PBEsol gives ordered ZnS0.5Se0.5 (P3m1) (+3% (11-20) biaxial strain, out-of-plane dimension fixed) a directionally averaged hole effective mass (harmonic mean) of 0.314 m_0, a total energy per atom referenced to zero strain of 16.87 meV per atom and a ⟨σ∥⟩ (tension positive) of 4.435 GPa.
r²SCAN predicts that cubic perovskite strontium titanate (constrained to the BaTiO3 lattice) (remark: doubtful) has a directionally averaged hole effective mass (harmonic mean) of 1.210 m_0.